Computed values

1. Mg3MnN4Sc (#11): HSE06 calculated VBM–CBM gap 1.4 eV
2. Bi4O5S (#12): r²SCAN+rVV10 calculated VBM–CBM gap 1.6 eV
3. AgBiSeTe (#160): HSE06 calculated VBM–CBM gap 0.7 eV
4. LiSrP (P-6m2): DD-RSH-CAM with spin-orbit coupling calculated VBM–CBM gap 1.7 eV
5. half-Heusler AsLiMg: an optimally tuned hybrid with spin-orbit coupling calculated VBM–CBM gap 2.2 eV
6. Mn3O6W (#148): HSE06 calculated VBM–CBM gap 3.0 eV
7. O2P (#11): HSE06 calculated VBM–CBM gap 5.7 eV
8. Sc4Ni2In3Si (P-62m): r2SCAN calculated VBM–CBM gap 0.0 eV
9. Ag2O3Si (#19): HSE06 calculated VBM–CBM gap 2.0 eV
10. MgMn2Te3 (#139): HSE06 calculated VBM–CBM gap 0.8 eV
11. MoN5Ti3 (#36): r2SCAN calculated VBM–CBM gap 0.0 eV
12. OsCu2Zn3 (Cmmm): r2SCAN calculated VBM–CBM gap 0.0 eV